Within r2SCAN, Al substituting for Si paired with an interstitial H atom (Al_Si–H_i) in beta-Si3N4 (C1 geometry, q = 0) is found to have a H-N bond distance at the defect site of 1.060 Å, a H...N separation between the hydrogen of the defect and the closest acceptor it points towards of 1.678 Å and a total spin magnetic moment of 0 Bohr magnetons. Ca substituting for Ga paired with an interstitial H atom (Ca_Ga–H_i) in wurtzite GaN (Cs geometry, charge q = 0) was studied in PBEsol at r2SCAN's lattice, where its H-N bond distance at the defect site equals 1.035 Å and its H...N separation between the hydrogen of the defect and the closest acceptor it points towards equals 2.157 Å.